DFT results

ScSn₂ in Fd3̄m
functional: LAK
calculated band gap: 0.0 eV

W₃N₈ in Cmmm, +1% biaxial strain in the (100) plane, other dimensions held
functional: rev-vdW-DF2
calculated band gap: 0.0 eV

tetragonal WO3 in P4/ncc
functional: GGA-PBE
calculated band gap: 0.8 eV
lab value: WO3 (P21/c): band gap = 2.8 eV (n-type)

ZrTiSi2 in P21/m, +3% biaxial strain in the (100) plane
functional: PW91
calculated band gap: 0.0 eV